1. monoclinic HfO2 [P21/c], In on Hf's site next to interstitial H, charge -1, spin 1/2, about C1 symmetry, nucleus: Hf with 7 O at 2.04 to 2.24 Å, 3.54 Å from the atom with the most spin: DD-PBE0 on HSE06 geometries (remark: this charge is never the stable one) net spin on the atom (in its Voronoi cell) 0.011 electrons
2. amorphous Ga-Zn mixed oxide with a molar Ga-to-Zn ratio of 2:1, O atom (of a hydroxyl; neighbours Ga at 1.88 Å (which has 4 O), Ga at 1.88 Å (4 O); H at 1.015 Å; 1.01 Å from the defect) at interstitial H (charge +1; as a hydroxyl; nearest metals Ga at 2.4 Å, Ga at 2.6 Å, Zn at 2.6 Å, Ga at 2.6 Å and Zn at 3.2 Å): DFT-r2SCAN (remark: such values missed their lab check; a learned potential made the glass) quadrupole coupling C_Q of ¹⁷O 6.70 MHz, field-gradient asymmetry η 0.36
3. amorphous Ga-Zn mixed oxide with a molar Ga-to-Zn ratio of 1:1, O atom (neighbours Ga at 1.83 Å (which has 4 O), Zn at 1.94 Å (4 O), Zn at 2.02 Å (4 O); 3.4 Å from the defect) at an O vacancy (charge 0; the missing O was bonded to 1 Ga and 3 Zn; nearest metals Ga at 1.6 Å, Zn at 1.8 Å, Zn at 2.5 Å, Zn at 2.7 Å and Ga at 3.6 Å), convolved with a 1 eV broadening function, energies calibrated on the observed peak of ZnO: LAK with a full core hole on r²SCAN geometries (remark: not checked against measurements; a learned potential made the glass) peak cross-section of the O K-edge absorption (1st of 3 peaks) 0.89 Mb, peak cross-section of the O K-edge absorption (2nd of 3 peaks) 0.83 Mb, peak cross-section of the O K-edge absorption (3rd of 3 peaks) 0.64 Mb
4. 4H-SiC, pair made of an O atom occupying a C lattice site and a Ti atom occupying a Si lattice site (OC–TiSi), 4H polytype, charge -1, spin 1/2, on the hexagonal site of C and the quasi-cubic site of Si, about Cs symmetry, nucleus: C with 3 Si at 1.84 to 1.86 Å and 1 Ti at 2.30 Å, 2.3 Å from the atom with the most spin: DFT-HSE06 principal ¹³C hyperfine value (smallest in size) -11.0 MHz, principal ¹³C hyperfine value (middle in size) -11.1 MHz, principal ¹³C hyperfine value (largest in size) -12.8 MHz, core-polarization part of the isotropic ¹³C hyperfine coupling 0.79 MHz